Simulation summary

AM05 predicts that HfFeZn2Ag2 [Imm2] (1 + 1 superlattice) has a N(E) within ~0.4 eV of EF of 0.794 states/eV per atom, a DOS spin polarization near EF of -68.67 % and a largest local magnetic moment (spin contribution) of 2.438 Bohr magnetons.
PET-OMat-S (machine-learned potential) gives LaYMgGa [P4mm] an average volume per atom of 27.0 Å3/atom.